Computed values

According to PBEsol, Ta6ZnAu (P4/mmm, tetragonal) has an electronic density of states near the Fermi level (within about 0.4 eV) of 0.795 states/eV per atom.

According to r²SCAN, Ta4BC (P4/mbm) has an electronic density of states near the Fermi level (within about 0.4 eV) of 0.430 states/eV per atom, a G_Hill of 172.5 GPa, a Young's modulus (Voigt–Reuss–Hill average) of 426.1 GPa, an elastic stiffness constant C11 of 545.3 GPa, an elastic stiffness constant C12 of 111.1 GPa and an elastic stiffness constant C13 of 162.4 GPa.

At the rev-vdW-DF2 level, Hf3VS8 (R-3m) (remark: doubtful) shows an electronic density of states near the Fermi level (within about 0.4 eV) of 0.333 states/eV per atom and a largest local magnetic moment (spin contribution) of 1.011 μB.

According to r²SCAN, ordered ScRh2Sn0.5Ge0.5 (P4/nmm, tetragonal) (remark: doubtful) has an electronic density of states near the Fermi level (within about 0.4 eV) of 0.305 states/eV per atom.

At the r²SCAN level, Os5Sn2Si (I4/mmm, tetragonal) shows an electronic density of states near the Fermi level (within about 0.4 eV) of 0.665 states/eV per atom.

At the OFR2 level, HgInGa4Se8 (P-42m, tetragonal) (under biaxial strain of -1% in the (001) plane) (remark: doubtful: the average over energy may be far from the value at the Fermi level itself, and can even change the other way) shows an electronic density of states near the Fermi level (within about 0.4 eV) of 0.244 states/eV per atom.

At the PBEsol level, Mn2Co2Al7 (C2/m, monoclinic) (under biaxial strain of -1% in the (001) plane) (remark: doubtful: this method may have relaxed the cell to another structure than the given one) shows an electronic density of states near the Fermi level (within about 0.4 eV) of 0.647 states/eV per atom and a largest local magnetic moment (spin contribution) of 0.033 μB.

At the revTPSS level, Mo3Co4Ni5 (P4/mmm, tetragonal) (-2.25% strain along the [110] axis, no transverse cell relaxation) shows an electronic density of states near the Fermi level (within about 0.4 eV) of 1.260 states/eV per atom.

At the PBEsol level, ordered Ba1.5Ca0.5Ti2O5 (I4/mmm, tetragonal) (fixed Ba3EuTi4O10 cell) shows an electronic density of states near the Fermi level (within about 0.4 eV) of 0.369 states/eV per atom, a G_Hill of 65.40 GPa, a Young's modulus (Voigt–Reuss–Hill average) of 168.3 GPa, an elastic stiffness constant C11 of 297.8 GPa, an elastic stiffness constant C12 of 103.4 GPa and an elastic stiffness constant C13 of 71.77 GPa.

At the LDA level, CuPdAu2In (P3m1, trigonal) shows an electronic density of states near the Fermi level (within about 0.4 eV) of 0.355 states/eV per atom.

According to PBEsol, Sn2Ge2C3 (R3m, rhombohedral) has an electronic density of states near the Fermi level (within about 0.4 eV) of 0.240 states/eV per atom.

At the PBEsol level, SnSi7C3Ge5 (R3m, rhombohedral) (sheared by +1.5% between the [1-100] and [11-20] axes) shows an electronic density of states near the Fermi level (within about 0.4 eV) of 0.136 states/eV per atom, a strain energy per atom of 0.491 meV atom⁻¹ and a τ_shear of 0.649 GPa.